Rh_Si in beta-silicon nitride (charge -1, spin 1, about C1 symmetry, nucleus: Rh with 4 N at 1.91 to 2.05 Å, part of the defect and with the most spin) was studied in HSE (remark: transition-metal guests' couplings missed their lab check; the orbital term is left out, and may be large), where its smallest-magnitude principal value of the ¹⁰³Rh hyperfine tensor equals 12.0 MHz, its ¹⁰³Rh principal hyperfine coupling of intermediate magnitude equals 26.8 MHz, its ¹⁰³Rh principal hyperfine coupling of largest magnitude equals 72.4 MHz and its core-polarisation contribution to A_iso(Rh-103) equals 12.3 MHz.